Formula	Symmetry	Case	Functional	Remark	Result
Ge₂O₈SnZr	No. 21	-	DFT-PBEsol	-	speed of sound (shear waves, polycrystal) 3.234 km s⁻¹; θ_D from the mean sound velocity 468.4 K
YHf2B6	R-3m	-	rev-vdW-DF2	-	electronic DOS in a window of about ±0.4 eV centered on the Fermi energy 0.174 states/eV per atom; energy of mixing ΔE_mix (reference states: YB₂ and HfB₂, both in space group P6/mmm) 19.77 meV atom⁻¹
LiScTe₄	No. 14	-	PET-OMAD-S (machine-learned potential)	without LO-TO splitting	highest-frequency Γ mode without LO–TO splitting 287 cm⁻¹
BiNaO₂	No. 11	(001)-oriented surface, film thickness 19.4 Å	DFT-PBE	doubtful: the cells may differ in a second way, such as a distortion that only some of them made, so their differences needn't come from the stated change	IP 4.10 eV
Ga₇Te₁₀	No. 155	neutral point defect V_Ga (site 3 of 3), supercell of 34 atoms, under tellurium-rich conditions	MACE-MPA-0 (machine-learned potential)	-	energy of formation 0.73 eV
HfN₂Zr	No. 156	point defect Ti_Zr (site 3 of 3), Ti doping level: 16.7%	optB88-vdW	-	electronic DOS in a window of about ±0.4 eV centered on the Fermi energy 0.338 states/eV per atom
ZrSn3O8	I-42m	-	DFT-r2SCAN	-	ΔE_f -2.21 eV atom⁻¹
c-sodium tetrathioantimonate	-	-	DFT-PBE	-	ΔE_f -0.77 eV atom⁻¹